First-principles data

C14 ScRu$_{2}$ | r²SCAN | width of the hyperbolic region 0.00 eV | average imaginary part of the interband relative permittivity (800–2500 nm) 54
PbEu$_{2}$I$_{6}$ [R$\bar{3}$m] | r²SCAN+rVV10 shifted to the HSE06 gap | refractive index perpendicular to the c axis at 589 nm 2.16 | n$_{c}$(589 nm) 2.06
Pd$_{8}$CuGe$_{2}$ [Immm] | r²SCAN | CIELAB lightness L* 82 | a* (CIELAB colour) 1 | CIELAB yellow-blue coordinate b* 4 | CIE 1976 a,b chroma 4
Y$_{4}$GeAs$_{2}$S [P2/m] | r²SCAN | elastic shear modulus 53.5 GPa | Young's modulus 131 GPa | Poisson ratio 0.23 | volumetric mass density 5.25 g cm⁻³ | K 79.5 GPa | A^U 0.51
Sr$_{2}$NiRuIn$_{4}$ [Amm2] | r²SCAN | E$_{f}$ -0.34 eV/atom
SmBi$_{2}$O$_{4}$I [P4/mmm] | r²SCAN | avg. Bader charge (Sm) 2.25 e | avg. Bader charge (Bi) 1.83 e | avg. Bader charge (O) -1.32 e | avg. Bader charge (I) -0.65 e
PrBi$_{2}$O$_{4}$Cl [P4/mmm] | r²SCAN | 5d orbital population per Pr atom (occupied states) 1.1 | barycentre of the filled part of the Pr 5d band referenced to the valence band edge E$_{v}$ -2.56 eV | 6s orbital population per Bi atom (occupied states) 1.7 | barycentre of the filled part of the Bi 6s band referenced to the valence band edge E$_{v}$ -8.16 eV | 6p orbital population per Bi atom (occupied states) 1.4 | barycentre of the filled part of the Bi 6p band referenced to the valence band edge E$_{v}$ -3.16 eV
Cu2In2SeS3 [C2] | r²SCAN | 3d orbital population per Cu atom (occupied states) 9.8 | barycentre of the filled part of the Cu 3d band referenced to the valence band edge E$_{v}$ -1.75 eV | 5s orbital population per In atom (occupied states) 1.0 | barycentre of the filled part of the In 5s band referenced to the valence band edge E$_{v}$ -7.01 eV | 5p orbital population per In atom (occupied states) 1.5 | 4p orbital population per Se atom (occupied states) 4.7
YScPtGa [Amm2] | r²SCAN | density of states at the Fermi energy including spin-orbit interaction 0.64 per eV per atom
Sr$_{2}$TaNb$_{4}$O$_{9}$ [P4/mmm] | r²SCAN | first-neighbor distance r(Ta–O) 1.93 Å | first-neighbor distance r(Nb–O) 2.07 Å | first-neighbor distance r(Sr–O) 2.73 Å
CaNi$_{4}$O$_{8}$ [R$\bar{3}$m] | HSE | maximum absolute local magnetic moment on Ni (atomic-sphere integration) 1.71 Bohr magnetons
ScRhP [P21/m] | r²SCAN | avg. Bader charge (Sc) 1.60 e | avg. Bader charge (Rh) -0.59 e | avg. Bader charge (P) -1.02 e
Ti$_{5}$In$_{2}$Ga [I4/mmm] | r²SCAN | calculated E$_{g}$ 0.00 eV
PdAuTeO6 [C2/c] | r²SCAN | total magnetic moment per atom 0.00 μB/atom
Sc5SbSe5 [C2/m] | r²SCAN | PDOS(E$_{F}$) of scandium 3d orbitals per eV per atom of Sc 0.71 | PDOS(E$_{F}$) of antimony 5s orbitals per eV per atom of Sb 0.003 | PDOS(E$_{F}$) of antimony 5p orbitals per eV per atom of Sb 0.077 | PDOS(E$_{F}$) of selenium 4p orbitals per eV per atom of Se 0.051
Sc$_{3}$Mn$_{2}$Co$_{7}$ [R$\bar{3}$m] | r²SCAN | saturation magnetic polarisation J$_{s}$ 1.09 T | spin polarisation at the Fermi level -58 %